Computed values

formula & space group & system & theory & remark & result \\
\hline
W4LaNa5O16 & I41/a, no. 88 & magnesium substituting for sodium (Mg_Na) (6-fold site), site fraction 1/10 & r2SCAN & - & net spin moment of the cell 1 μB \\
GaBNP & - & neutral Ga vacancy in a sheet, 32-atom cell & PBEsol & doubtful & net spin moment of the cell 0.105 μB; largest spin moment on one atom 0.019 μB \\
sodium orthothioborate & C2/c, no. 15 & phosphorus substituting for sulfur (P_S) (site 2 of 2), site fraction 1/12 & HLE16 & - & net spin moment of the cell 1.003 μB; largest spin moment on one atom 0.452 μB \\
BaCu3O4 & Cmmm & Ag substituting for Cu (site 2 of 2), 1 in 12 & r2SCAN & - & net spin moment of the cell 3.994 μB; largest spin moment on one atom 0.575 μB \\
Li2BF5 & I41/amd, no. 141 & neutral boron-site vacancy (V_B), calculated in a cell of 32 atoms & LDA & doubtful: the cell, or its vacuum, may be too small for this result & net spin moment of the cell 1 μB; largest spin moment on one atom 0.178 μB \\
manganese monoboride & I41/amd, no. 141 & - & r²SCAN+rVV10 & - & net spin moment of the cell 35.1 μB; largest spin moment on one atom 2.334 μB \\
AlGaMgSe2Te2 & P1, no. 1 & bismuth substituting for selenium (Bi_Se) (site 1 of 2), site fraction 1/10 & PBEsol & - & net spin moment of the cell 1 μB; largest spin moment on one atom 0.257 μB \\
LN-type zinc tin trioxide & - & palladium substituting for zinc (Pd_Zn), site fraction 1/8 & PBEsol & - & net spin moment of the cell 1.926 μB; largest spin moment on one atom 1.158 μB \\
K2NiF4-type calcium orthosilicate & - & cobalt substituting for silicon (Co_Si), site fraction 1/5 & AM05 & - & net spin moment of the cell 1 μB; largest spin moment on one atom 0.637 μB \\
PtBa6S5 & C2/m, no. 12 & chlorine substituting for sulfur (Cl_S) (site 3 of 3), site fraction 1/15 & AM05 & - & net spin moment of the cell 1 μB; largest spin moment on one atom 0.015 μB \\
2H delafossite silver aluminium oxide & - & nickel substituting for silver (Ni_Ag), site fraction 1/8 & PBEsol & - & net spin moment of the cell 1.007 μB; largest spin moment on one atom 0.736 μB \\
TiZr2GeO8 & C222, no. 21 & neutral native titanium interstitial (Ti_i), calculated in a cell of 48 atoms & PBEsol & - & net spin moment of the cell 2 μB; largest spin moment on one atom 0.359 μB \\